At the r2SCAN-D4//ωB97X-D3(BJ) level, the unimolecular gas-phase decomposition of TiCl(NH<sub>3</sub>) to TiCl + NH<sub>3</sub> (remark: not checked against measurements; a ground state's spin is unsure) shows a BDE(0 K) of 1.13 eV.

According to B2GP-PLYP-D3(BJ)//ωB97X-D3(BJ), the removal of one bromine atom from an isolated SnClBr molecule to leave SnCl (remark: not checked against measurements) has a BDE(0 K) of 3.39 eV.

At the CCSD(T)//ωB97X-D3(BJ) level, the removal of one hydrogen atom from an isolated CH<sub>2</sub>FI molecule to leave CHFI (remark: not checked against measurements) shows a BDE(0 K) of 4.20 eV.

According to r2SCAN-D4//ωB97X-D3(BJ), the removal of one chlorine atom from an isolated NbOCl molecule to leave NbO (remark: not checked against measurements) has a BDE(0 K) of 4.52 eV.

According to PBE0-D3(BJ)//ωB97X-D3(BJ), the gas-phase dissociation ReOF3 → ReF3 + O (remark: not checked against measurements) has a BDE(0 K) of 6.14 eV.

At the PBE0-D3(BJ)//ωB97X-D3(BJ) level, the gas-phase dissociation GaMe2(NC4H8) → GaMe(NC4H8) + CH3 (ligand: pyrrolidino) (remark: not checked against measurements) shows a BDE(0 K) of 3.18 eV.

According to B2GP-PLYP-D3(BJ)//ωB97X-D3(BJ), the removal of one chlorine atom from an isolated GeCl(NH<sub>2</sub>)<sub>3</sub> molecule to leave Ge(NH<sub>2</sub>)<sub>3</sub> (remark: not checked against measurements) has a BDE(0 K) of 4.24 eV.

At the PBE0-D3(BJ)//ωB97X-D3(BJ) level, the gas-phase dissociation TiCl4(OMe2) → TiCl3(OMe2) + Cl (remark: not checked against measurements) shows a BDE(0 K) of 3.04 eV.

According to r2SCAN-D4//ωB97X-D3(BJ), the unimolecular gas-phase decomposition of W(PF<sub>3</sub>)<sub>2</sub> to W(PF<sub>3</sub>) + PF<sub>3</sub> (remark: not checked against measurements; a ground state's spin is unsure) has a BDE(0 K) of 1.81 eV.

At the B2GP-PLYP-D3(BJ)//ωB97X-D3(BJ) level, the gas-phase dissociation SnEtCl3 → SnEtCl2 + Cl (remark: not checked against measurements) shows a BDE(0 K) of 3.69 eV.

According to ωB97M-V//ωB97X-D3(BJ), the unimolecular gas-phase decomposition of NiCl<sub>2</sub>(C<sub>2</sub>H<sub>4</sub>) to NiCl<sub>2</sub> + C<sub>2</sub>H<sub>4</sub> (remark: not checked against measurements) has a BDE(0 K) of 0.59 eV.

According to B2GP-PLYP-D3(BJ)//ωB97X-D3(BJ), the gas-phase dissociation BH3(NMe3) → BH3 + NMe3 (remark: not checked against measurements) has a BDE(0 K) of 1.48 eV.

According to CCSD(T)//ωB97X-D3(BJ), the unimolecular gas-phase decomposition of Mn(OH)<sub>2</sub> to Mn(OH) + OH (remark: not checked against measurements) has a BDE(0 K) of 4.43 eV.

At the r2SCAN-D4//ωB97X-D3(BJ) level, the gas-phase dissociation MoCpCl(CO)2 → MoCl(CO)2 + Cp (remark: not checked against measurements; a ground state's spin is unsure) shows a BDE(0 K) of 3.88 eV.

According to B2GP-PLYP-D3(BJ)//ωB97X-D3(BJ), the removal of one bromine atom from an isolated PFBr molecule to leave PF (remark: not checked against measurements) has a BDE(0 K) of 2.78 eV.

At the PBE0-D3(BJ)//ωB97X-D3(BJ) level, the gas-phase dissociation TiCl4(AsH3) → TiCl3(AsH3) + Cl (remark: not checked against measurements) shows a BDE(0 K) of 3.31 eV.

According to B2GP-PLYP-D3(BJ)//ωB97X-D3(BJ), the gas-phase dissociation Mo(NtBu)(NMe2) → Mo(NMe2) + NtBu (remark: not checked against measurements) has a BDE(0 K) of 5.07 eV.

At the PBE0-D3(BJ)//ωB97X-D3(BJ) level, the removal of one bromine atom from an isolated AlBrI<sub>2</sub> molecule to leave AlI<sub>2</sub> (remark: not checked against measurements) shows a BDE(0 K) of 4.02 eV.

According to r2SCAN-D4//ωB97X-D3(BJ), the gas-phase dissociation Si(O)HMe → Si(O)Me + H (remark: not checked against measurements) has a BDE(0 K) of 3.40 eV.

At the ωB97M-V//ωB97X-D3(BJ) level, the gas-phase dissociation Mo(EtCp)2H → Mo(EtCp)H + EtCp (remark: not checked against measurements; a ground state's spin is unsure) shows a BDE(0 K) of 4.99 eV.

At the ωB97M-V//ωB97X-D3(BJ) level, the gas-phase dissociation AlF3(OMe2) → AlF2(OMe2) + F (remark: not checked against measurements) shows a BDE(0 K) of 7.19 eV.

According to ωB97M-V//ωB97X-D3(BJ), the removal of one oxygen atom from an isolated BOF<sub>2</sub> molecule to leave BF<sub>2</sub> (remark: not checked against measurements) has a BDE(0 K) of 5.79 eV.

At the r2SCAN-D4//ωB97X-D3(BJ) level, the gas-phase dissociation CoH(CO)3 → Co(CO)3 + H (remark: not checked against measurements; the double hybrid and the other functionals disagree) shows a BDE(0 K) of 2.37 eV.

At the r2SCAN-D4//ωB97X-D3(BJ) level, the gas-phase dissociation Hf(SMe)4 → Hf(SMe)3 + SMe (remark: not checked against measurements) shows a BDE(0 K) of 3.89 eV.